According to LAK on r2SCAN geometries, an In atom (bonded to 6 O; 3.84 Å from the defect) at an O vacancy (charge 0; the missing O was bonded to 2 Ga and 1 Zn; nearest metals Zn at 1.3 Å, Ga at 1.6 Å, Ga at 1.7 Å, Ga at 3.5 Å and In at 3.8 Å) in low-density non-crystalline InGaZnO4 (mass density 4.75 g/cm³) (remark: such values missed their lab check, which had only other elements; a learned potential made the glass; the sign means little, as η is near 1) has a ¹¹⁵In NMR quadrupolar coupling parameter C_Q of 231 MHz. At the rev-vdW-DF2 level, the reaction Ru(dmpd)2* → Ru(CH3C(CH)CHC(CH2)CH3)(dmpd)* + H* on Ru(10-15) (dmpd: 2,4-dimethylpentadienyl) shows a C-H bond length in the transition state (breaking bond) of 1.39 Å, a ν_imag of the transition state (magnitude, slab frozen) of 576 cm^-1, a net charge on the adsorbate at the saddle point (Bader partitioning) of -1.00 e and an E_ZPE(TS) − E_ZPE(IS) of -0.10 eV. According to scalar-relativistic Hartree-Fock, an isolated pair of neutral Be and Cd atoms (lowest electronic state found, relative to the separate atoms) (remark: not checked against measurements) has a two-body interaction energy at 2.6 Å separation of 0.263 eV. At the r2SCAN-D4//ωB97X-D3(BJ) level, the gas-phase ion-pair formation e⁻ + InI3 → InI2⁺ + I⁻ + e⁻ (remark: not checked against measurements) shows an E_th (thermochemical, 0 K) of 6.98 eV. At the RPBE level, the Σ35 (513)[11-2] symmetric tilt grain boundary in bcc Mo (remark: the same calculation in r2SCAN missed its lab check) shows a specific grain boundary energy of 2.019 J/m². At the PBEsol ΔSCF on r2SCAN+rVV10 geometries level, a surface O atom (bonded to 3 Ti, and to Al of the adsorbate; level with the adsorbate-free surface's top heavy atom) beside reacted AlMe2(OiPr) (turned into C5H14AlO (with H from the slab, on O)) on TiN(111), with a full layer of O in the places of the next N, and H on one O in three (coverage 1.08 per nm²) (remark: its lab check passed, but had no case like this; an idealized termination; other products may be lower) shows an O 1s BE (vs. E_F, one-point calibration to experiment) of 531.24 eV. According to r2SCAN+rVV10, Nb(NMe2)5 adsorbed on α-cristobalite SiO2(101) with 4.9 single silanols per nm² (coverage 0.61 per nm², intact) has a shortest H···N hydrogen-bond distance (surface O-H donor) of 1.78 Å, a largest Δr(Nb–N) upon adsorption of 0.090 Å and a largest Δr(C–N) upon adsorption of 0.022 Å. According to ωB97X-D3(BJ), gaseous ReOF2⁻ (triplet, anion of: difluorooxorhenium) (remark: a ground state's spin is unsure) has a Hirshfeld charge q(Re) of 0.11 e, a Hirshfeld charge q(O) of -0.43 e, a q_Hirshfeld per F atom of -0.34 e, an integrated spin density on the Re atom (Hirshfeld partitioning) of 1.80, an integrated spin density on the O atom (Hirshfeld partitioning) of -0.01 and a Hirshfeld spin density on each fluorine atom of 0.10. At the HSE06-D3//r2SCAN+rVV10 level, chlorine atom adsorbed on the clean (110) facet of GaAs (coverage 0.74 per nm²) (remark: the same calculation in r2SCAN+rVV10 missed its lab check) shows an E_ads (negative for stable adsorption) of -2.66 eV and an E_ad referenced to 0.5 Cl2 of -1.34 eV. According to transition-state theory on rev-vdW-DF2//r2SCAN+rVV10, the reaction triazole → C2H2N3* + H* (by C-H scission; triazole = 1,2,4-triazole) on bare Cu(111) slab (0.88 nm² cell, gas at 10 Pa) (remark: this method missed its lab check on sticking probabilities; assumes that the H is carried off; with estimated vibrations) has a log10 of the site-normalized net reaction rate in s⁻¹ at 150 °C, with competing channels neglected of -4.1, a log10 of the site-normalized net reaction rate in s⁻¹ at 250 °C, with competing channels neglected of -3.3, a log10 of the site-normalized net reaction rate in s⁻¹ at 350 °C, with competing channels neglected of -2.7 and a log10 of the site-normalized net reaction rate in s⁻¹ at 450 °C, with competing channels neglected of -2.3. At the r2SCAN+rVV10 on rescaled r2SCAN geometries level, B bound to the Ti vacancy in Al3Ti in I4/mmm (remark: not checked against measurements; a site further from the vacancy may bind it more) shows a common logarithm of the vacancy content per matrix atom that puts half of the B in B–vacancy complexes at 100 °C of -3.6, a common logarithm of the vacancy content per matrix atom that puts half of the B in B–vacancy complexes at 400 °C of -2.7 and a common logarithm of the vacancy content per matrix atom that puts half of the B in B–vacancy complexes at 800 °C of -2.3. According to r2SCAN+rVV10//rev-vdW-DF2, the reaction SiCl3N(CH3)2* → N(CH3)2* + SiCl3* on Si-terminated MnP-type RhSi(011) (axes b < a < c) (remark: the same calculation in rev-vdW-DF2 missed its lab check; further bonds break past the saddle) has an activation barrier relative to the adsorbed reactant of 0.52 eV and a transition-state energy referenced to the vapour-phase reactant of -0.67 eV.